[HSE06] Pd6Zn2B (palladium zinc boride), (111)-cut slab, slab thickness of about 9 Å, indexed in the ordered cell, Pd atoms nearest the surface replaced with Pt (remark: doubtful): work function = 5.42 eV
[HISS] rhombohedral intermetallic Pt2Sn3 in R-3c, rhombohedral, (11-20) surface plane, thickness t = 10.2 Å: computed band gap = 0.00 eV
[N12] tetragonal Ca2AgInSe4 (calcium silver indium selenide) in I-42m, tetragonal: elastic Debye temperature = 118.7 K
[PET-OMat-S (machine-learned potential)] monoclinic In2SnSe3 (indium tin selenide) in P2_1/m, monoclinic: shear modulus (Hill average) = 6.51 GPa, Young's modulus (Hill average) = 16.32 GPa, Poisson's ratio (Hill average) = 0.253